First-principles data

## BeGa₂Si₂O₈ in #142
r²SCAN results
density: 4.64 g/cm3
E_hull (compound itself excluded from the hull): 56 meV per atom
cohesive energy (E_coh): 5.80 eV atom⁻¹

## palladium(IV) oxide in #12
r²SCAN results
density: 6.72 g/cm3
E_hull (compound itself excluded from the hull): 15 meV per atom
cohesive energy (E_coh): 3.69 eV atom⁻¹
measured: PdO2 (rutile, P42/mnm): density = 7.44 g/cm³ (powder, pycnometric)

## Li₇AgCo₈C₃₂O₃₂ in #8
r²SCAN results
calculated band gap Eg: 2.96 eV

## ZnMnTeO6 in P321
r2SCAN+U results
density: 6.06 g/cm3
E_hull (compound itself excluded from the hull): -31 meV per atom

## K₂SiAs₂ in #72
HSE06 results
calculated smallest direct gap: 2.09 eV

## Li₂MgSnSe₄ in #4, (001) face
r2SCAN+rVV10 results
surface energy σ: 0.42 J/m²

## Ca₂Rh₃Si in #166
r²SCAN results
calculated band gap Eg: 0.00 eV

## Li₂Sn₃Br₈ in #12
HSEsol results
calculated band gap Eg: 3.01 eV